formula	case	theory	remark	result
subsurface interstitial F under the Al-terminated RuAl(100) surface	the most weakly bound atom of an adsorbed layer of 9.8 F atoms/nm² (7 per cell), with the others left on the surface, most stable site up to 2.15 Å deep	RPBE on rescaled rev-vdW-DF2 geometries	the same calculation in rev-vdW-DF2 missed its lab check on pure metals	energy relative to the adsorbed state F* 2.65 eV
Si2N2O with an amorphous structure	reaction Si-O + CH3OH → Si-OCH3 + H-O of one molecule with one Si-O bond, site selected as typical, Si–O distance 1.64 Å, first shell of 1 O and 3 N for the attacked Si and 2 Si for the leaving O, Si–O–Si = 128°	PBE0-D3(BJ) on r2SCAN+rVV10 geometries	a learned potential made the glass	calculated Eg (Γ point, unreacted cell without the molecule) 5.38 eV; calculated HOMO–LUMO gap of the reactant-complex cell at Γ 5.29 eV
gaseous Mo(Me-amd)	name: (N,N'-dimethylacetamidinato)molybdenum	G0W0@ωB97X-D3(BJ)//ωB97X-D3(BJ)	not checked against measurements	IE of occupied level 19, numbered from the top with degenerate levels merged 16.1 eV; IE of occupied level 20, numbered from the top with degenerate levels merged 16.2 eV; IE of occupied level 21, numbered from the top with degenerate levels merged 17.2 eV; IE of occupied level 22, numbered from the top with degenerate levels merged 21.1 eV; IE of occupied level 23, numbered from the top with degenerate levels merged 22.8 eV; IE of occupied level 24, numbered from the top with degenerate levels merged 23.6 eV
Cu solute at the Σ5(310)[001] STGB in bcc W	W-site substitution at the loosest site, GB area per solute 0.79 nm²	r²SCAN	this method missed its lab check	segregation energy ΔE_seg from a bulk W substitutional site (negative if bound) -0.19 eV